Crystal; Space group; Case; experiment; Functional; Remark; Result
Ga₃P₂As(0 0 1) surface; C2/m; thickness t = 10.0 Å; -; HISS+SOC; -; computed E_gap 0.0 eV
HfNb₂Mo₈; C2/m; substitutional Pb on the Nb site (Pb(Nb)), 25% Pb doping; -; HSE06; -; D(E) averaged from about 0.4 eV below to about 0.4 eV above EF 0.500 states/eV per atom
ScPdIn2; C2/m; -; -; r2SCAN; -; formation energy -0.6 eV atom⁻¹
ordered In₀.₅Al₀.₅P₀.₅Sb₀.₅(112̄0) surface; P3m1; thickness t = 6.3 Å; -; PET-OMAD-S (machine-learned potential); -; E_surf 0.5 J/m2
KLi₂Sb; -; (010)-oriented film, film thickness ~14 Å, plane indexed on the ordered lattice; -; HISS+SOC; -; computed smallest direct gap 1.729 eV
YTlSeTe(112̄0) surface; P6̄m2; thickness t = 8.4 Å; -; mBEEF; doubtful: it includes the strain energy of another functional's geometry; E_surf 0.4 J/m2
TiV₅(1 0 0) surface; Cmmm; thickness t = 6.5 Å; -; HSE03; -; work function 5.0 eV
Ca₃Bi₃As₂PSe₃; Cm; -; -; r2SCAN; -; computed E_gap 1.3 eV
ZrRh₃Ge₂(101̄0) surface; P6₃/mmc; thickness t = 11.0 Å; -; LDA; doubtful: it includes the strain energy of another functional's geometry; E_surf 2.2 J/m2
KTlO₂(112̄0) surface; R3̄m; thickness t = 3.4 Å; -; HISS; -; E_vac − E_VBM 5.8 eV
Sc2ZnAl3; Pmm2; -; -; MVS; -; D(E) averaged from about 0.4 eV below to about 0.4 eV above EF 0.426 states/eV per atom
V₃Cr₂Al₂(101̄1) surface; R3̄m; thickness t = 14.3 Å; -; PBEsol+DMFT; -; "largest long-lived d-shell local moment in the paramagnetic state 4.066 μB; max. instantaneous d moment 4.206 μB"
Pt₂NiGa; P4/mmm; substitutional Zn on the Pt site (Zn(Pt)), substituted fraction x = 1/16; -; PBEsol; -; D(E) averaged from about 0.4 eV below to about 0.4 eV above EF 0.763 states/eV per atom
Ca₉Sn₃O₂; P3̄m1; neutral vacant O site (Va(O)), 28-atom supercell, elemental reference states; -; SevenNet-0+D3(BJ) (machine-learned potential); -; ΔEf 6.9 eV
γ-GaSe; R3m; substitutional Zr on the Ga site (Zr(Ga)) (site 1 of 2), substituted fraction x = 1/14; -; r2SCAN+D3(BJ); -; "unit-cell edge length a 3.788 angstrom; length of lattice vector c 24.21 angstrom; average nearest-neighbor distance at the 4-coordinate dopant site 2.611 angstrom; relative change in volume per atom 2.188 %"
SrAgTeF; P4/nmm; substitutional P on the Te site (P(Te)), substituted fraction x = 1/8; -; r2SCAN; -; "unit-cell edge length a 4.309 angstrom; length of lattice vector c 9.617 angstrom; average nearest-neighbor distance at the 4-coordinate dopant site 2.590 angstrom; relative change in volume per atom -1.833 %"
Y₂Ag₂Mg₂Ga; Cm; -; -; r2SCAN; -; "ρ_calc 5.535 g/cm3; avg. NN distance rNN 2.832 angstrom; unit-cell edge length a 10.27 angstrom; unit cell dimension b 4.611 angstrom; length of lattice vector c 6.887 angstrom; interaxial angle β in the conventional cell 109.7 degrees"
ordered KNaS₀.₅Se₀.₅; P4mm; -; -; OFR2; -; "computed largest Eg near the Fermi energy 2.393 eV; computed energy separation between the highest filled and lowest empty states 2.393 eV"
NbWO₄(1 1 0) surface; I4₁md; thickness t = 9.8 Å; -; r2SCAN+rVV10; -; D(E) averaged from about 0.2 eV below to about 0.2 eV above EF 0.254 states/eV per atom
Au₃Cu₂In(0 1 0) surface; Cmmm; thickness t = 19.4 Å; -; r2SCAN; -; E_surf 0.8 J/m2
RuIrCu; -; (101)-oriented film, thickness ≈ 10 Å, Ni substituted for the outermost Cu; -; PBEsol; -; computed E_gap 0.0 eV
Ni4Al; Imma; (001) surface, 17.8 Å film; -; r2SCAN; -; work function 4.3 eV
Pd2Si; P4/nmm; -; Pd2Si (P-62m): Debye temperature 337 K (calorimetric, low-temperature specific heat); SevenNet-l3i5 (machine-learned potential); -; "C44 11.59 GPa; Poisson's ratio (Voigt–Reuss–Hill average) 0.424; polycrystalline longitudinal sound velocity 4.926 km s⁻¹; transverse acoustic velocity vT in polycrystalline form 1.784 km s⁻¹; elastic Debye temperature θD 245.3 K"
La₃Pd₂NiSn₃(101̄0) surface; P6̄2m; thickness t = 19.7 Å; -; HSE06; -; D(E) averaged from about 0.2 eV below to about 0.2 eV above EF 0.333 states/eV per atom
Bi₃AsTe₃(0 1 0) surface; P2₁/m; thickness t = 4.3 Å; -; r2SCAN; -; computed E_gap 0.5 eV
Sr₂Pt₄NiGe₃; P4̄m2; -; -; r2SCAN; -; formation energy -0.7 eV atom⁻¹
Mo₈Co₅Ir₃; Fmm2; -; -; rMS-RPBEl; doubtful: it includes the strain energy of another functional's geometry; formation energy -0.1 eV atom⁻¹
Mn₃AuN; Pm3̄m; neutral B at an interstitial site (Bᵢ), 35-atom supercell, elemental reference states; -; r2SCAN; not the ground state; ΔEf 1.5 eV
ScZnSn; Pnma; (001) surface, 12.3 Å film; -; LDA; -; work function 4.1 eV
MgHg₂Te₃(1 0 0) surface; Imm2; thickness t = 9.2 Å; -; LAK; -; electron affinity (EA) 3.9 eV
SrPbTe₂; P3̄1m; -; -; SevenNet-l3i5 (machine-learned potential); -; formation energy -1.0 eV atom⁻¹
Y₂C₃N₆; C2/m; substitutional Be on the C site (Be(C)) (site 2 of 2), substituted fraction x = 1/9; -; HSE06; -; "unit-cell edge length a 14.26 angstrom; unit cell dimension b 3.794 angstrom; length of lattice vector c 5.203 angstrom; average nearest-neighbor distance at the 2-coordinate dopant site 1.650 angstrom; relative change in volume per atom 0.011 %"